Simulation summary

Calculations on the reaction Si-C + CH3OH → Si-OCH3 + H-C of one molecule with one Si-C bond in hydrogenated amorphous silicon carbonitride (SiCN:H) with 39% H (modelled as Si36N22C28H54) (at one 1.87 Å bond picked as typical, with the attacked Si bonded to 1 N and 3 C, and the leaving C to 2 H and 2 Si at angles of 105°, 113° and 117° to the bond) with r²SCAN+rVV10 (remark: this method missed its lab check on reaction energies; the glass is a bond-switching model) yield a reaction Gibbs energy at 25 °C and 1 bar partial pressure of each gas of 0.83 eV, a reaction Gibbs energy at 400 °C and 1 bar partial pressure of each gas of 1.54 eV and a reaction Gibbs energy at 900 °C and 1 bar partial pressure of each gas of 2.44 eV.